[PET-MAD corrected by r2SCAN] Bi2TiO5 (Cmc2_1, #36): abs(mean αL) over 300–1200 K = 11.61 10⁻⁶/K